1. PbZrO4 (I41/a), (114) surface: r2SCAN surface energy 1.03 J/m²
2. chalcopyrite ZnGeSb2(116) surface: r2SCAN surface energy 0.57 J/m²
3. Mg5P8 (C2/m): diffusion Monte Carlo on cohesion (with LDA's fixed nodes, against r2SCAN) correction by diffusion Monte Carlo to the cohesive energy -0.14 eV per atom
4. forsterite (Mg2SiO4) (Pnma): derived from the RPA on the volume (on r2SCAN's orbitals) density by the RPA 3.235 g/cm³ [measured: density = 3.222 g/cm³ (300 K)]
5. ZnAl2GeN4 (Pmn2_1): DD-RSH-CAM with spin-orbit coupling computed band gap 5.12 eV
6. Mn2FeGa3 (P4/mmm): r2SCAN formation energy -0.17 eV per atom
7. TaNi2Te3(10-1) surface (P2_1/m), nonmagnetic calculation: r2SCAN+rVV10 surface energy 0.19 J/m²
8. Tl2HgSnS4 (I-42m): r2SCAN formation energy -0.43 eV per atom